Computed values

| compound | system | functional | remark | position of the -1/-2 charge transition level relative to the valence-band maximum of 4H-SiC [eV] |
|---|---|---|---|---|
| V_Si near the interface of SiO2 on the polar faces of 4H-SiC | Si-terminated (0001) 4H-SiC/SiO2 interface 1, site 5.8 Å from it on the 4H-SiC side, bonded to 4 C | r2SCAN | one site in one model; a metastable level in HSE06; the same calculation in HSE06 missed its lab check | 2.01 |